rhombohedral Sb8S3 (R-3m, no. 166) was studied in r2SCAN+D4, where its net magnetic moment μ equals 0.00 Bohr magnetons per atom.
Sr3Zr2O7 (Fmm2) was studied in HSE06, where its net magnetic moment μ equals 0.00 Bohr magnetons per atom.
rhombohedral Pt4Cu3 (R-3m, no. 166) was studied in r2SCAN+rVV10, where its net magnetic moment μ equals 0.00 Bohr magnetons per atom.
rhombohedral CdGa4P4S (R3m, no. 160) was studied in r2SCAN, where its net magnetic moment μ equals 0.00 Bohr magnetons per atom.
monoclinic MgCl6 (C2/m, no. 12) was studied in r2SCAN+rVV10, where its net magnetic moment μ equals 0.00 Bohr magnetons per atom.
tetragonal LaMgSi (I4/mmm, no. 139) was studied in r2SCAN, where its net magnetic moment μ equals 0.00 Bohr magnetons per atom.
Within r2SCAN, orthorhombic Tm3S4 (Cmmm, no. 65) (remark: 4f moments left out) is found to have a net magnetic moment μ of 0.00 Bohr magnetons per atom.
monoclinic PdV2O6 (C2/c, no. 15) was studied in r2SCAN, where its net magnetic moment μ equals 0.00 Bohr magnetons per atom.